Calculated properties

crystal & symmetry & system & functional & remark & isotropic hyperfine parameter a for ²⁷Al [MHz] & ²⁷Al anisotropic hyperfine constant b (A∥ = a + 2b) [MHz] \\
\hline
wurtzite AlN & - & Co_Al defect, charge +1, spin 5/2, about C3v symmetry, nucleus: Al with 4 N at 1.88 to 1.94 Å, 3.1 Å from the atom with the most spin, mean of 3 alike & PBEsol on HSE06 geometries & the isotropic part lacks core polarization & 2.30 & 1.01 \\
alpha-Al₂O₃ & - & Ga_Al-Mg_Al pair, charge 0, spin 1/2, about C1 symmetry, nucleus: Al with 6 O at 1.83 to 2.00 Å, 1.95 Å from the atom with the most spin & HSE06 & the isotropic part lacks core polarization & -13.5 & 0.89 \\
rutile GeO₂ & P4₂/mnm & Al_Ge-Ga_Ge pair, charge 0, spin 1, about Cs symmetry, nucleus: Al with 6 O at 1.84 to 2.00 Å, part of the defect, 2.0 Å from the atom with the most spin & PBEsol on HSE06 geometries & not a gapped ground state in this method; the isotropic part lacks core polarization & -6.74 & 0.25 \\